Computed values

| Crystal | System | Method | Shortest bond length Cu-Cu [Å] | Longest bond length Cu-Cu [Å] | Bond length Cu-P (to the adsorbate) [Å] |
|---|---|---|---|---|---|
| pristine Cu(100) | surface Cu atom (bonded to 8 Cu, and to P of the adsorbate; 0.1 Å above the adsorbate-free surface's top heavy atom) beside intact adsorbed PH3, adsorbed at a surface density of 0.99 × 10¹⁴ per cm² | r²SCAN+rVV10 | 2.54 | 2.55 | 2.22 |